Calculated properties

α-cristobalite SiO2(101) with 4.9 single silanols per nm², reaction O-Hf(NEt2)3* + H2O + H2O → O-Hf(NEt2)2(OH)* + HNEt2 + H2O (co-reactant's ligand exchange; following O-H* + Hf(NEt2)4 → O-Hf(NEt2)3* + HNEt2; the grafted Hf is bonded to one O and one OH of the surface), 1.63 nm² cell | r2SCAN+rVV10 | ZPE(TS) − ZPE(adsorbed state) -0.08 eV | zero-point vibrational contribution to the energy of the activated complex, relative to the separated reactants 0.13 eV | zero-point correction to the co-adsorption energy of both molecules before reaction 0.21 eV
Si(110):F (1 F per top Si), etch step (*Si)SiF3 + HF(g) → *SiH + SiF4(g) (HF breaking the last Si-Si back bond; once the site has reacted with 2 F2), 1.25 nm² cell | r2SCAN+rVV10 | zero-point vibrational energy (ZPVE) correction to the barrier height from the adsorbed state -0.08 eV | zero-point energy difference, transition state minus isolated reactants -0.03 eV | vibrational zero-point correction to ΔE<sub>ads</sub> of the unreacted molecule 0.05 eV
otherwise clean Si(001)-2×1, reaction GeH3* → GeH2* + H* (decomposition of an adsorbed fragment; the group's H moves to a surface Si atom that is three or more bonds from its site, and its Ge atom bonds to a surface Si atom that is two bonds from its site) at the two atoms of one dimer (Si-GeH3 and Ge-H), 2.36 nm² cell | r2SCAN+rVV10 (remark: a bare dimer is flat rather than buckled in some state; a structure isn't fully relaxed; other bonds change too; the saddle covers only part of the step) | ZPE contribution to the activation energy -0.11 eV
clean 2×1-reconstructed Si(001) surface with one Sb impurity just beneath the reaction site, reaction SiH4(g) → SiH3* + H* (dissociative adsorption) at the two atoms of one dimer (bare Si and bare Si), 2.36 nm² cell | r2SCAN+rVV10 (remark: its electronic state is in doubt) | ZPE(TS) − ZPE(adsorbed state) -0.02 eV | zero-point vibrational contribution to the energy of the activated complex, relative to the separated reactants 0.02 eV
hydroxylated tetragonal SrTiO3(001), SrO-ended, with 3.3 OH that bridge two Sr and 3.3 lattice OH per nm², etch step *Sr + *OH + HF(g) + NH3(g) → *Sr-F + H2O(g) + NH3(g) (HF turning OH into H2O, with NH3 as the proton's relay, with its F going to Sr), 1.21 nm² cell | r2SCAN+rVV10 (remark: the saddle covers only a later part of the step; the saddle may be that of another motion; the surface is metastable, as it has a lower form) | ΔZPE from the path's initial state to the transition state -0.02 eV | zero-point contribution to the energy of the transition state above the separated reactants 0.17 eV
β-Si3N4(0001) with 6.0 NH2 and 6.0 NH per nm², reaction N-H* + W(NtBu)2(NMe2)2 → N-W(NtBu)2(NMe2)* + HNMe2 (first ligand exchange), 1.50 nm² cell | r2SCAN+rVV10 | ZPE(TS) − ZPE(adsorbed state) -0.11 eV | zero-point vibrational contribution to the energy of the activated complex, relative to the separated reactants -0.10 eV | zero-point vibrational contribution to ΔE<sub>ads</sub> in the pre-reaction state 0.01 eV | zero-point vibrational contribution to the energy of reaction, from isolated reactants to isolated products 0.03 eV
otherwise clean Ge(001)-2×1, reaction SiH2* → Si* + H2(g) (elimination from an adsorbed fragment; the group's H leaves with one of its own H atoms) bridging the two atoms of one dimer (Ge and Ge), 2.56 nm² cell | r2SCAN+rVV10 (remark: the saddle covers only part of the step) | ZPE contribution to the activation energy -0.08 eV
fluorinated α-Al2O3(0001), with 15.3 bridging F per nm², etch step *AlF3 + HCl(g) → *AlF3-Cl + H (on 1 O) (HCl splitting its H-Cl bond), 1.37 nm² cell | r2SCAN+rVV10 | ΔE<sub>ZPE</sub> for the barrier measured from the adsorbed state -0.02 eV | zero-point contribution to the energy of the transition state above the separated reactants 0.01 eV | change in zero-point energy on adsorption, before reaction 0.02 eV
GaN(0001) surface with hydrogen adatoms, reaction NH2(g) + H* → NH3(g) (abstraction by a radical) at a surface Ga atom, H on three top atoms in four, 1.05 nm² cell | r2SCAN+rVV10 | ZPE(TS) − ZPE(adsorbed state) -0.01 eV | zero-point vibrational contribution to the energy of the activated complex, relative to the separated reactants 0.11 eV | zero-point vibrational contribution to ΔE<sub>ads</sub> in the pre-reaction state 0.12 eV | zero-point vibrational contribution to the energy of reaction, from isolated reactants to isolated products 0.21 eV
fluorine-terminated (110) face of rutile TiO<sub>2</sub> with 5.2 bridging and 5.2 singly coordinated F per nm², etch step *TiF + *O + HF(g) + HF(g) → *TiF-F + *O-H + HF(g) (HF splitting its H-F bond over TiF and O, with a second HF as the proton's relay), 1.15 nm² cell | r2SCAN+rVV10 (remark: sensitive to the slab's thickness; the surface is metastable, as it has a lower form) | ΔE<sub>ZPE</sub> for the barrier measured from the adsorbed state -0.08 eV | zero-point contribution to the energy of the transition state above the separated reactants 0.07 eV | zero-point contribution to E<sub>coads</sub> of both molecules before reaction 0.15 eV | difference in zero-point vibrational energy between the separated products and the separated reactants 0.15 eV
β-ZrF<sub>4</sub> (100) surface, ligand transfer F* + SiCl2(CH3)2 → Cl* + SiFCl(CH3)2, which hands Cl to a top Zr atom (originally bonded to 6 F), 1.54 nm² cell | r2SCAN+rVV10 | ΔE<sub>ZPE</sub> for the barrier measured from the adsorbed state 0.00 eV | zero-point contribution to the energy of the transition state above the separated reactants 0.03 eV | change in zero-point energy on adsorption, before reaction 0.04 eV | difference in zero-point vibrational energy between the separated products and the separated reactants 0.01 eV
bare m-HfO<sub>2</sub>(001) surface, etch step *HfBr2 + HBr(g) → *HfBr2-Br + H (on 1 O) (HBr splitting its H-Br bond; once the site has reacted with 2 HBr), 1.06 nm² cell | r2SCAN+rVV10 (remark: the surface is metastable, as it has a lower form) | ΔE<sub>ZPE</sub> for the barrier measured from the adsorbed state -0.03 eV | zero-point contribution to the energy of the transition state above the separated reactants 0.01 eV | change in zero-point energy on adsorption, before reaction 0.04 eV